compound  symmetry  case  functional  remark  isotropic ⁵¹V hyperfine coupling a [MHz]  axial ⁵¹V hyperfine coupling b (A∥ = a + 2b) [MHz]
monoclinic HfO2  P21/c  vanadium (V, which isn't a vacancy) on Hf's site, charge +2, spin 1/2, about C1 symmetry, nucleus: V with 6 O at 1.73 to 2.25 Å, part of the defect, 2.85 Å from the atom with the most spin  DD-PBE0 on HSE06 geometries  transition-metal guests' couplings missed their lab check; a lower, rearranged state exists  -3.31  0.88